DFT results

Calculations on Ca6ZrS8 (space group Fm-3m) with diffusion Monte Carlo on cohesion (with LDA's fixed nodes, against r2SCAN) yield a DMC correction to the cohesive energy of -0.14 eV atom⁻¹. With diffusion Monte Carlo on cohesion (with LDA's fixed nodes, against r2SCAN+rVV10), we obtain for NaCa2IO6 (space group P21/c) a DMC correction to the cohesive energy of -0.23 eV atom⁻¹. Calculations on Al2AsP (space group I-42d) with diffusion Monte Carlo on cohesion (with LDA's fixed nodes, against r2SCAN+rVV10) yield a DMC correction to the cohesive energy of -0.16 eV atom⁻¹. Calculations on AlNaK$_2$As$_2$ (space group Ibam, no. 72) with diffusion Monte Carlo on cohesion (with LDA's fixed nodes, against r2SCAN) yield a DMC correction to the cohesive energy of 0.01 eV atom⁻¹. Calculations on ZrMg$_4$N$_4$ (space group P-1, no. 2) with diffusion Monte Carlo on cohesion (with LDA's fixed nodes, against r2SCAN) yield a DMC correction to the cohesive energy of -0.11 eV atom⁻¹. Calculations on BaP3 (space group C2/m) with diffusion Monte Carlo on cohesion (with LDA's fixed nodes, against r2SCAN) yield a DMC correction to the cohesive energy of -0.11 eV atom⁻¹. Calculations on Na2Te (space group Fm-3m) with diffusion Monte Carlo on cohesion (with LDA's fixed nodes, against r2SCAN+rVV10) yield a DMC correction to the cohesive energy of 0.00 eV atom⁻¹. With diffusion Monte Carlo on cohesion (with LDA's fixed nodes, against r2SCAN), we obtain for Al2O3 (space group Cmc21) a DMC correction to the cohesive energy of 0.00 eV atom⁻¹.